DFT results

Compound, Space group, System, Functional, Remark, Result
Dy2O3, Ia-3, "La on Dy's site, on the 8a site with 6 O neighbours at a mean 2.28 Å", r²SCAN, -, "N_unpaired (excluding 4f, q = 0) 0.0; N_unpaired (excluding 4f, q = -1) 1"
diamond cubic Si, Fd-3m, Er on Si's site, r²SCAN, -, "N_unpaired (excluding 4f, q = +1) 0.0; N_unpaired (excluding 4f, q = 0) 1; N_unpaired (excluding 4f, q = -1) 0.0"
beta-Si3N4, -, substitutional Er impurity at the Si site, r²SCAN, the spin is unsure, "N_unpaired (excluding 4f, q = 0) 1; N_unpaired (excluding 4f, q = -1) 0.0"
4H-SiC, P63mc, "Gd on C's site, on the 2a site with 4 Si neighbours at a mean 1.89 Å", r²SCAN, -, "N_unpaired (excluding 4f, q = -1) 0.0"